formula & space group & case & theory & near-Fermi-level density of states (DOS, window half-width ≈ 0.2 eV) [states/eV per atom] & average in-plane normal stress (+ tensile, − compressive) [GPa] \\
\hline
VCuAl & P4/nmm & -1.5% biaxial strain in the (100) plane, other dimensions held & r²SCAN & 0.496 & -5.467 \\